DFT results

With r2SCAN+rVV10//rev-vdW-DF2, we obtain for CH3NH2(a) → CH3(a) + NH2(a) at the Al-terminated Ni2Al3(10-11) surface (remark: not checked against measurements) a reaction energy (each species adsorbed separately) of -1.66 eV. With rev-vdW-DF2, we obtain for scission of surface-bound CCCHCHCC into surface-bound CCHCHCC and a carbon adatom on Ir(100) (remark: not checked against measurements) a reaction energy (each species adsorbed separately) of 0.00 eV. Calculations on cleavage of SiHCl3* into SiHCl2* + Cl* on a Mo3Si(110) slab terminated by Si and pre-covered by 3.7 N(CH3)2 per nm² (A = 1.35 nm²) with optB88-vdW//rev-vdW-DF2 (remark: not checked against measurements; the layer rearranges into a higher form than its reference, and a lower one may exist; the search may have missed a lower arrangement of the layer) yield a reaction energy (each species adsorbed separately) of -0.84 eV. Calculations on HCHO(ads) → HCO(ads) + H(ads) on Mo(110) at a C6H6 precoverage of 1.7 nm⁻² (A = 1.75 nm²) with rev-vdW-DF2 (remark: not checked against measurements) yield a reaction energy (each species adsorbed separately) of -0.49 eV. With r2SCAN+rVV10, we obtain for the ligand transfer F* + SiFCl3 → Cl* + SiF2Cl2, which hands Cl to a top Zr atom (originally bonded to 6 F) on (100) crystal plane of beta-phase ZrF4, as a surface (cell area 1.54 nm²) (remark: not checked against measurements; the product has a lower form) a reaction energy (from the separated reactants to the separated products) of 0.03 eV and a desorption energy of the gaseous product of 0.70 eV. With HSE06-D3(BJ)//r2SCAN+rVV10, we obtain for the reaction O-H* + O-Zr(NEtMe)3* → (O)2Zr(NEtMe)2* + HNEtMe (later ligand exchange; following O-H* + Zr(NEtMe)4 → O-Zr(NEtMe)3* + HNEtMe; the grafted Zr is bonded to one O and one OH of the surface) on amorphous Ta2O5 with 4.7×10¹⁴ OH/cm² (surface supercell of 1.27 nm²) (remark: not checked against measurements; may be largely strain; one patch of a glass that a learned potential made) a reaction energy (to the separated products) of -0.11 eV, a reaction energy (to the adsorbed products, before desorption) of -1.16 eV and a desorption energy of the gaseous product of 1.06 eV. With RPBE//r2SCAN+rVV10, we obtain for the reaction O-SiH(NMe2)(OH)* + H2O → O-SiH(OH)2* + HNMe2 (co-reactant's ligand exchange; following O-H* + SiH(NMe2)3 → O-SiH(NMe2)2* + HNMe2 and then O-SiH(NMe2)2* + H2O → O-SiH(NMe2)(OH)* + HNMe2; the grafted Si is bonded to one O of the surface) on OH-terminated α-cristobalite SiO2(101) with 4.9 OH nm⁻² as single silanols (simulation cell of area 1.63 nm²) (remark: not checked against measurements; the by-product is still bonded) a reaction energy (from the separated reactants to the adsorbed products, before desorption) of 0.10 eV and a desorption energy of the gaseous product of -0.40 eV. With RPBE//rev-vdW-DF2, we obtain for the surface reaction HCOOH* → HCOO* + H* over Ru(10-15) in the presence of 1.8 adsorbed acac groups per nm² (1.69 nm² cell, acac: acetylacetonate) (remark: not checked against measurements) a reaction energy (each species adsorbed separately) of -1.33 eV. Calculations on the reaction Ga-O + H2O → Ga-OH + H-O of one molecule with one Ga-O bond in amorphous InGaZnO4 (at one 1.91 Å bond picked for a low transition state, with the attacked Ga bonded to 5 O, and the leaving O to 2 Ga and 1 In at angles of 104° and 105° to the bond) with PBE0-D3(BJ) on r2SCAN+rVV10 geometries (remark: the same calculation in r2SCAN+rVV10 missed its lab check on reaction energies; a learned potential made the glass; other bonds change too; the search is unsure in glasses with a metal) yield a reaction energy (from the free gas and the empty glass, negative if favourable) of -0.48 eV. With r2SCAN+rVV10//rev-vdW-DF2, we obtain for cleavage of hydrogen from surface-bound CH3C(CH3)N, with CH3C(CH2)N and H both staying adsorbed, on NiAl(100) terminated by aluminum (remark: not checked against measurements) a reaction energy (each species adsorbed separately) of -0.51 eV. With RPBE//rev-vdW-DF2, we obtain for the dissociation SiH2Cl2* → SiH2Cl* + Cl* on the Ni-terminated δ-Ni2Si(100) surface (axis setting b < a < c) precovered with 22.9 Ni atoms per nm² (A = 1.05 nm²) (remark: not checked against measurements; an adsorbed state may be short-lived; it may split as it lands) a reaction energy (each species adsorbed separately) of -2.09 eV. Calculations on the reaction AlI* → Al* + I* on Al/Cu-terminated η2-CuAl(001) (axes b < c < a) with rev-vdW-DF2 (remark: this method puts whole depositions too far uphill) yield a reaction energy (each species adsorbed separately) of -0.14 eV.